When Tl2SrTe2 (space group R-3m) (wavelength: 589) is calculated with HSE06 with independent particles, the electronic permittivity by independent particles on HSE06's bands is 8.41.